DFT results

Task: estimate the DFT (PBEsol) result for a film, in (110) orientation, of columbium (about 12 Å thick, with Ta for the outermost Nb).
Answer: work function 4.82 eV

Q: What does DFT (PBE) give for a film, in (100) orientation, of FeCo2Ni2 (about 11 Å thick (on the ordered crystal's own axes), with Pt for the outermost Co)?
A: The work function is 5.23 eV.

Task: estimate the DFT (LDA) result for a 2D form of TiSnS2Se2 [C2/m, #12] (2 layers).
Answer: work function 6.00 eV

Q: What does DFT (PBE) give for the (0001) surface of HfNi3 [P63/mmc] (8.6 Å film)?
A: The work function is 4.75 eV.